DFT results

a WS₂/MoS₂/WS₂ van der Waals heterostructure with the bottom-to-top stacking sequence AbA/BcB/CbC (registry given bottom first, anions in caps, strained to a shared lattice constant a) was studied in rev-vdW-DF2 (remark: not checked against measurements; this method probably binds layers somewhat too strongly), where its interlayer binding energy per interface equals 22.72 meV/Å².
Oxygen-site carbon paired with hafnium-site lutetium in monoclinic hafnium oxide (charge +2, spin 1/2, on the O site with 3 Hf at a mean 2.08 Å, about C1 symmetry, nucleus: Hf with 7 O at 2.08 to 2.20 Å, 2.91 Å from the atom with the most spin) was studied in PBEsol on HSE06 geometries, where its N↑ − N↓ in the atom's Voronoi cell equals 0.013 electrons.
The reaction Al-O + CH3OH → Al-OCH3 + H-O of one molecule with one Al-O bond in LaAlO₃ glass (lowest obtained in a survey of bonds of the same type) was studied in r2SCAN+rVV10 (remark: barely checked against measurements; a learned potential made the glass; probably about 0.2 eV too low, to judge by coupled cluster on molecules; the search is unsure in glasses with a metal; the molecule may have easier ways to react; the attacked bond doesn't fully break), where its relative TS energy ΔE_TS (w.r.t. the gas-phase reactant and guest-free glass) equals 0.46 eV.
Within r2SCAN+rVV10, the reaction Ta-N-H* + TiCl4 → Ta-N-TiCl3* + HCl (next cycle's ligand exchange; following N-H* + TaCl5 → N-TaCl4* + HCl and then N-TaCl4* + NH3 → N-TaCl3(NH2)* + HCl and then N-TaCl3(NH2)* + NH3 → N-TaCl2(NH2)2* + HCl and then N-TaCl2(NH2)2* + NH3 → N-TaCl(NH2)3* + HCl and then N-TaCl(NH2)3* + NH3 → N-Ta(NH2)4* + HCl; the grafted Ta is bonded to one NH of the surface) on β-Si₃N₄(0001) with respective NH₂ and NH surface densities of 6.0 and 6.0 nm⁻² (periodic cell with a 1.50 nm² cross section) is found to have a vacuum-referenced highest occupied level of the unreacted slab of -4.36 eV, a position of the initial slab's lowest empty electronic state relative to E_vac of -0.98 eV, a top of the slab's occupied states referenced to vacuum after the step once any gaseous product has left of -5.10 eV and a vacuum-referenced LUMO level of the slab after the step and desorption of any gaseous product of -3.62 eV.
Ti diffusion along the (20-21)[1-210] symmetric tilt grain boundary in hcp Ru was studied in RPBE (remark: the same calculation in r2SCAN missed its lab check), where its E(substitutional Ti) − E(most stable Ti state there) equals 0.00 eV and its energy difference between the substitutional Ti–vacancy pair on Ru sites and the most stable state of Ti there equals 1.26 eV.
Within HSE06 (relaxed in HSE06), a molecule of O₂ occupying an interstice in an amorphous oxide of In and Zn in the atomic ratio 1:1 (remark: a learned potential made the glass; not checked against measurements, and a related check on crystals missed) is found to have a standard deviation σ of the (0/-2) transition energy level over sites adjoining voids of 0.19 eV and a standard deviation σ of the (0/-1) transition energy level over sites adjoining voids of 0.29 eV.
Within LAK on r2SCAN geometries, an O atom (bonded to 1 In and 2 Ga at 1.85 to 2.11 Å) in amorphous In-Ga oxide (In:Ga = 1:2) (defect-free, quenched sample 4) (remark: such values missed their lab check; a learned potential made the glass) is found to have a ¹⁷O quadrupolar coupling constant C_Q of 5.07 MHz.
An O vacancy with one H 2.4 Å away (charge 0; as H on metal; the missing O was bonded to 2 In, 1 Ga and 1 Zn; the metals nearest to the vacant site are In at 2.0 Å, In at 2.1 Å, Ga at 2.2 Å, Zn at 2.5 Å and Zn at 3.6 Å) in amorphous In-Ga-Zn-O (In:Ga:Zn = 1:3:2) was studied in DFT (r2SCAN) (remark: not checked against measurements; a learned potential made the glass; this form is never the stable one in HSE06), where its root-mean-square width of the entire electron spin resonance spectrum arising from indium, gallium and hydrogen hyperfine interactions equals 473.5 mT, its second-moment width √M_2 of the full In, Ga and H ESR hyperfine envelope omitting the nucleus with the largest share of M_2 equals 77.4 mT and its fractional spin participation ratio in a supercell of approximately 170 atoms equals 0.039.
An F atom (bonded to C, and to Mo of the surface; F-C 1.45 Å, F-surface Mo 2.34 Å; one of 2 alike) of intact adsorbed hexafluorobutadiene on bare Mo(110) (coverage 0.89 per nm²) was studied in PBEsol ΔSCF on r2SCAN+rVV10 geometries (remark: not checked against measurements; at best metastable, as a reacted form is lower), where its ΔE_B(F 1s) + Φ(adsorbate-free surface), relative to gaseous C₄F₆ F bonded to C at 1.31 Å equals -4.13 eV.
Within DFT (PBEsol), random substitution of aluminum by phosphorus in copper dialuminide (space group I4/mcm, no. 140) (2.9 defects per 100 lattice sites, i.e. 4% of the Al sublattice) is found to have a N(E_F) of 0.33 states/(eV atom).
An O atom (bonded to 2 Ga and 1 Zn; 2.20 Å from the defect) at interstitial H (charge -1; as a hydroxyl; nearest metals Ga at 2.4 Å, Zn at 2.7 Å, Ga at 2.7 Å, Ga at 3.0 Å and Zn at 3.1 Å) in amorphous Ga-Zn oxide (Ga:Zn = 2:1) was studied in LAK on r2SCAN geometries (remark: such values missed their lab check; a learned potential made the glass; metals trap two of the electrons), where its ¹⁷O quadrupolar coupling constant C_Q equals 4.70 MHz.
Substitutional aluminum paired with substitutional boron in cubic diamond (carbon) (spin-1/2 defect with charge -1 in a roughly C_3v configuration) was studied in DD-PBE0 on HSE06 geometries, where its total spin population on the Al atoms equals 0.17 electrons, its total spin population on the B atoms equals 0.45 electrons and its total spin population on the C atoms equals 0.38 electrons.